First-principles data

HfCl3(ads) on HfN(100) with Hf/N termination by rev-vdW-DF2 (remark: this method missed its lab check on binding energies) => adsorption Gibbs free energy ΔG_ads(T, p) at T = 200 °C and p = 10 Pa, harmonic approximation -2.60 eV, adsorption Gibbs free energy ΔG_ads(T, p) at T = 300 °C and p = 10 Pa, harmonic approximation -2.31 eV, adsorption Gibbs free energy ΔG_ads(T, p) at T = 400 °C and p = 10 Pa, harmonic approximation -2.02 eV
CH3CHCH2 on the (211) surface of iridium by RPBE//rev-vdW-DF2 (remark: the same calculation in rev-vdW-DF2 missed its lab check on binding energies) => adsorption Gibbs free energy ΔG_ads(T, p) at T = 200 °C and p = 10 Pa, harmonic approximation 0.19 eV, adsorption Gibbs free energy ΔG_ads(T, p) at T = 300 °C and p = 10 Pa, harmonic approximation 0.46 eV, adsorption Gibbs free energy ΔG_ads(T, p) at T = 400 °C and p = 10 Pa, harmonic approximation 0.72 eV
Al(C2H5)2Cl on Al-terminated Al3Ta(110) by r2SCAN+rVV10//rev-vdW-DF2 (remark: the same calculation in rev-vdW-DF2 missed its lab check on binding energies; some starts fell apart, so it may be short-lived) => adsorption Gibbs free energy ΔG_ads(T, p) at T = 200 °C and p = 10 Pa, harmonic approximation -0.44 eV, adsorption Gibbs free energy ΔG_ads(T, p) at T = 300 °C and p = 10 Pa, harmonic approximation -0.15 eV, adsorption Gibbs free energy ΔG_ads(T, p) at T = 400 °C and p = 10 Pa, harmonic approximation 0.14 eV
Pt(CH3)2(CO)2 adsorbed on Si-terminated PtSi(011) (axes b < a < c) by rev-vdW-DF2 (remark: this method missed its lab check on binding energies) => adsorption Gibbs free energy ΔG_ads(T, p) at T = 200 °C and p = 10 Pa, harmonic approximation 0.03 eV, adsorption Gibbs free energy ΔG_ads(T, p) at T = 300 °C and p = 10 Pa, harmonic approximation 0.31 eV, adsorption Gibbs free energy ΔG_ads(T, p) at T = 400 °C and p = 10 Pa, harmonic approximation 0.59 eV
c-C(CH2CH3)(SiCl3)CHCHCHCH on NiSi(111) with mixed Ni/Si termination by rev-vdW-DF2 (remark: this method missed its lab check on binding energies) => adsorption Gibbs free energy ΔG_ads(T, p) at T = 200 °C and p = 10 Pa, harmonic approximation -0.21 eV, adsorption Gibbs free energy ΔG_ads(T, p) at T = 300 °C and p = 10 Pa, harmonic approximation 0.12 eV, adsorption Gibbs free energy ΔG_ads(T, p) at T = 400 °C and p = 10 Pa, harmonic approximation 0.45 eV
CoCp(CO)2 adsorbed on Si-terminated CoSi2(111) by r2SCAN+rVV10//rev-vdW-DF2 (remark: the same calculation in rev-vdW-DF2 missed its lab check on binding energies) => adsorption Gibbs free energy ΔG_ads(T, p) at T = 200 °C and p = 10 Pa, harmonic approximation -0.19 eV, adsorption Gibbs free energy ΔG_ads(T, p) at T = 300 °C and p = 10 Pa, harmonic approximation 0.10 eV, adsorption Gibbs free energy ΔG_ads(T, p) at T = 400 °C and p = 10 Pa, harmonic approximation 0.39 eV
Al(CH3)2Cp adsorbed on Al/Ni-terminated NiAl(110) by optB88-vdW//rev-vdW-DF2 (remark: the same calculation in rev-vdW-DF2 missed its lab check on binding energies) => adsorption Gibbs free energy ΔG_ads(T, p) at T = 200 °C and p = 10 Pa, harmonic approximation 0.35 eV, adsorption Gibbs free energy ΔG_ads(T, p) at T = 300 °C and p = 10 Pa, harmonic approximation 0.66 eV, adsorption Gibbs free energy ΔG_ads(T, p) at T = 400 °C and p = 10 Pa, harmonic approximation 0.96 eV
CH3CHCH2 on Al-terminated RuAl(100) by rev-vdW-DF2 (remark: this method missed its lab check on binding energies) => adsorption Gibbs free energy ΔG_ads(T, p) at T = 200 °C and p = 10 Pa, harmonic approximation 0.39 eV, adsorption Gibbs free energy ΔG_ads(T, p) at T = 300 °C and p = 10 Pa, harmonic approximation 0.65 eV, adsorption Gibbs free energy ΔG_ads(T, p) at T = 400 °C and p = 10 Pa, harmonic approximation 0.91 eV
CH2NH on the (110) surface of tungsten by optB88-vdW//rev-vdW-DF2 (remark: the same calculation in rev-vdW-DF2 missed its lab check on binding energies) => adsorption Gibbs free energy ΔG_ads(T, p) at T = 200 °C and p = 10 Pa, harmonic approximation -1.39 eV, adsorption Gibbs free energy ΔG_ads(T, p) at T = 300 °C and p = 10 Pa, harmonic approximation -1.12 eV, adsorption Gibbs free energy ΔG_ads(T, p) at T = 400 °C and p = 10 Pa, harmonic approximation -0.85 eV
WO2F on Si-terminated tetragonal WSi2(112) by optB88-vdW//rev-vdW-DF2 (remark: the same calculation in rev-vdW-DF2 missed its lab check on binding energies) => adsorption Gibbs free energy ΔG_ads(T, p) at T = 200 °C and p = 10 Pa, harmonic approximation -3.03 eV, adsorption Gibbs free energy ΔG_ads(T, p) at T = 300 °C and p = 10 Pa, harmonic approximation -2.73 eV, adsorption Gibbs free energy ΔG_ads(T, p) at T = 400 °C and p = 10 Pa, harmonic approximation -2.43 eV
Al(C2H5)I2 adsorbed on an aluminum-terminated γ-TiAl(110) slab by optB88-vdW//rev-vdW-DF2 (remark: the same calculation in rev-vdW-DF2 missed its lab check on binding energies; some starts fell apart, so it may be short-lived) => adsorption Gibbs free energy ΔG_ads(T, p) at T = 200 °C and p = 10 Pa, harmonic approximation -0.57 eV, adsorption Gibbs free energy ΔG_ads(T, p) at T = 300 °C and p = 10 Pa, harmonic approximation -0.29 eV, adsorption Gibbs free energy ΔG_ads(T, p) at T = 400 °C and p = 10 Pa, harmonic approximation -0.01 eV
CH3CHNCH3 adsorption on Ru/Si-terminated CsCl-type RuSi(110) by optB88-vdW//rev-vdW-DF2 (remark: the same calculation in rev-vdW-DF2 missed its lab check on binding energies) => adsorption Gibbs free energy ΔG_ads(T, p) at T = 200 °C and p = 10 Pa, harmonic approximation 0.16 eV, adsorption Gibbs free energy ΔG_ads(T, p) at T = 300 °C and p = 10 Pa, harmonic approximation 0.40 eV, adsorption Gibbs free energy ΔG_ads(T, p) at T = 400 °C and p = 10 Pa, harmonic approximation 0.65 eV
CH3CH(CH3)NCH2 on the (111) surface of nickel by optB88-vdW//rev-vdW-DF2 (remark: the same calculation in rev-vdW-DF2 missed its lab check on binding energies) => adsorption Gibbs free energy ΔG_ads(T, p) at T = 200 °C and p = 10 Pa, harmonic approximation -0.12 eV, adsorption Gibbs free energy ΔG_ads(T, p) at T = 300 °C and p = 10 Pa, harmonic approximation 0.16 eV, adsorption Gibbs free energy ΔG_ads(T, p) at T = 400 °C and p = 10 Pa, harmonic approximation 0.44 eV
AlHCl2 on the (111) surface of copper by RPBE//rev-vdW-DF2 (remark: the same calculation in rev-vdW-DF2 missed its lab check on binding energies) => adsorption Gibbs free energy ΔG_ads(T, p) at T = 200 °C and p = 10 Pa, harmonic approximation 0.61 eV, adsorption Gibbs free energy ΔG_ads(T, p) at T = 300 °C and p = 10 Pa, harmonic approximation 0.86 eV, adsorption Gibbs free energy ΔG_ads(T, p) at T = 400 °C and p = 10 Pa, harmonic approximation 1.10 eV
Al(acac)Cl2 adsorbed on Al-terminated θ-CuAl2(001), acac: acetylacetonate by optB88-vdW//rev-vdW-DF2 (remark: the same calculation in rev-vdW-DF2 missed its lab check on binding energies; an adsorbate has partly split) => adsorption Gibbs free energy ΔG_ads(T, p) at T = 200 °C and p = 10 Pa, harmonic approximation -0.74 eV, adsorption Gibbs free energy ΔG_ads(T, p) at T = 300 °C and p = 10 Pa, harmonic approximation -0.43 eV, adsorption Gibbs free energy ΔG_ads(T, p) at T = 400 °C and p = 10 Pa, harmonic approximation -0.12 eV
CH3NC(CH3)NCH2(ads) on CoAl(110) with Al/Co termination by r2SCAN+rVV10//rev-vdW-DF2 (remark: the same calculation in rev-vdW-DF2 missed its lab check on binding energies; the slab's lower magnetic state isn't used) => adsorption Gibbs free energy ΔG_ads(T, p) at T = 200 °C and p = 10 Pa, harmonic approximation -1.76 eV, adsorption Gibbs free energy ΔG_ads(T, p) at T = 300 °C and p = 10 Pa, harmonic approximation -1.42 eV, adsorption Gibbs free energy ΔG_ads(T, p) at T = 400 °C and p = 10 Pa, harmonic approximation -1.10 eV
SiHBr3 adsorbed on Mo/Si-terminated tetragonal MoSi2(110) by r2SCAN+rVV10//rev-vdW-DF2 (remark: the same calculation in rev-vdW-DF2 missed its lab check on binding energies) => adsorption Gibbs free energy ΔG_ads(T, p) at T = 200 °C and p = 10 Pa, harmonic approximation -1.00 eV, adsorption Gibbs free energy ΔG_ads(T, p) at T = 300 °C and p = 10 Pa, harmonic approximation -0.74 eV, adsorption Gibbs free energy ΔG_ads(T, p) at T = 400 °C and p = 10 Pa, harmonic approximation -0.48 eV
CH3C(CH2)CH3 on the (10-15) surface of ruthenium by optB88-vdW//rev-vdW-DF2 (remark: the same calculation in rev-vdW-DF2 missed its lab check on binding energies) => adsorption Gibbs free energy ΔG_ads(T, p) at T = 200 °C and p = 10 Pa, harmonic approximation -0.53 eV, adsorption Gibbs free energy ΔG_ads(T, p) at T = 300 °C and p = 10 Pa, harmonic approximation -0.27 eV, adsorption Gibbs free energy ΔG_ads(T, p) at T = 400 °C and p = 10 Pa, harmonic approximation -0.01 eV
HMe-amd adsorbed on Al/Ir-terminated IrAl(110), HMe-amd: N,N'-dimethylacetamidine by optB88-vdW//rev-vdW-DF2 (remark: the same calculation in rev-vdW-DF2 missed its lab check on binding energies) => adsorption Gibbs free energy ΔG_ads(T, p) at T = 200 °C and p = 10 Pa, harmonic approximation -0.08 eV, adsorption Gibbs free energy ΔG_ads(T, p) at T = 300 °C and p = 10 Pa, harmonic approximation 0.25 eV, adsorption Gibbs free energy ΔG_ads(T, p) at T = 400 °C and p = 10 Pa, harmonic approximation 0.58 eV
SiBr4 on Si-terminated Mo5Si3(110) by optB88-vdW//rev-vdW-DF2 (remark: the same calculation in rev-vdW-DF2 missed its lab check on binding energies) => adsorption Gibbs free energy ΔG_ads(T, p) at T = 200 °C and p = 10 Pa, harmonic approximation 0.65 eV, adsorption Gibbs free energy ΔG_ads(T, p) at T = 300 °C and p = 10 Pa, harmonic approximation 0.90 eV, adsorption Gibbs free energy ΔG_ads(T, p) at T = 400 °C and p = 10 Pa, harmonic approximation 1.14 eV
C2H6/TiSi(210) adsorption system (Si-terminated surface, crystal axes chosen so that b < c < a) by r2SCAN+rVV10//rev-vdW-DF2 (remark: the same calculation in rev-vdW-DF2 missed its lab check on binding energies) => adsorption Gibbs free energy ΔG_ads(T, p) at T = 200 °C and p = 10 Pa, harmonic approximation 0.64 eV, adsorption Gibbs free energy ΔG_ads(T, p) at T = 300 °C and p = 10 Pa, harmonic approximation 0.85 eV, adsorption Gibbs free energy ΔG_ads(T, p) at T = 400 °C and p = 10 Pa, harmonic approximation 1.05 eV
MoOI2 on the (110) surface of molybdenum by RPBE//rev-vdW-DF2 (remark: the same calculation in rev-vdW-DF2 missed its lab check on binding energies; some starts fell apart, so it may be short-lived) => adsorption Gibbs free energy ΔG_ads(T, p) at T = 200 °C and p = 10 Pa, harmonic approximation -2.65 eV, adsorption Gibbs free energy ΔG_ads(T, p) at T = 300 °C and p = 10 Pa, harmonic approximation -2.34 eV, adsorption Gibbs free energy ΔG_ads(T, p) at T = 400 °C and p = 10 Pa, harmonic approximation -2.04 eV
SiCl2I2 adspecies on the Si-terminated (011) surface of IrSi (cell axes b < a < c) by rev-vdW-DF2 (remark: this method missed its lab check on binding energies) => adsorption Gibbs free energy ΔG_ads(T, p) at T = 200 °C and p = 10 Pa, harmonic approximation 0.49 eV, adsorption Gibbs free energy ΔG_ads(T, p) at T = 300 °C and p = 10 Pa, harmonic approximation 0.74 eV, adsorption Gibbs free energy ΔG_ads(T, p) at T = 400 °C and p = 10 Pa, harmonic approximation 1.00 eV
CO2* on ScSi(010) (Sc/Si termination, cell with c < a < b) by optB88-vdW//rev-vdW-DF2 (remark: the same calculation in rev-vdW-DF2 missed its lab check on binding energies; the program warned about an electronic state) => adsorption Gibbs free energy ΔG_ads(T, p) at T = 200 °C and p = 10 Pa, harmonic approximation -1.23 eV, adsorption Gibbs free energy ΔG_ads(T, p) at T = 300 °C and p = 10 Pa, harmonic approximation -0.98 eV, adsorption Gibbs free energy ΔG_ads(T, p) at T = 400 °C and p = 10 Pa, harmonic approximation -0.73 eV